Calculated properties

With WC, we obtain for FeCoIn (P3m1) a D(E) averaged from about 0.2 eV below to about 0.2 eV above EF of 0.922 states/eV per atom, a spin polarization near EF of -50.02 % and a maximum atom-resolved spin moment of 2.733 Bohr magnetons.

Calculations on CoPdB2 (No. 26) (in the CoNiB2 lattice) with DFT (PBEsol) yield a D(E) averaged from about 0.2 eV below to about 0.2 eV above EF of 0.513 states/eV per atom.

With OFR2, we obtain for VPdAu (No. 47) (uniaxial strain ∥ [001]: +2%) a D(E) averaged from about 0.2 eV below to about 0.2 eV above EF of 0.758 states/eV per atom.

With DFT (PBEsol), we obtain for Fe6GaGe2 (No. 189) a D(E) averaged from about 0.2 eV below to about 0.2 eV above EF of 0.869 states/eV per atom, a spin polarization near EF of -43.24 %, a Hill-averaged shear modulus GH of 40.65 GPa, an E_VRH of 112.9 GPa, an elastic stiffness c11 of 255.9 GPa and an elastic stiffness c12 of 148.8 GPa.

Calculations on AuSbSe (No. 12) (under 6 GPa pressure) with r2SCAN meta-GGA yield a D(E) averaged from about 0.2 eV below to about 0.2 eV above EF of 0.274 states/eV per atom.

With HSE06 hybrid DFT, we obtain for rutile IrO2 (+2.25% [100]/[001] shear strain) a D(E) averaged from about 0.2 eV below to about 0.2 eV above EF of 0.375 states/eV per atom, an E_strained − E_unstrained of 2.066 meV/atom and a shear stress τ of 2.840 GPa.

With DFT (PBEsol), we obtain for ordered ScNbFeSi0.5Ge1.5 (No. 8) (-0.75% isotropic strain within the (100) plane) a D(E) averaged from about 0.2 eV below to about 0.2 eV above EF of 0.699 states/eV per atom, an E_strained − E_unstrained of 1.470 meV/atom and a mean in-plane stress σ∥ (positive = tensile) of -2.059 GPa.

Calculations on Zr2CoPtCu2Al2 (No. 115) with r2SCAN meta-GGA yield a D(E) averaged from about 0.2 eV below to about 0.2 eV above EF of 0.620 states/eV per atom.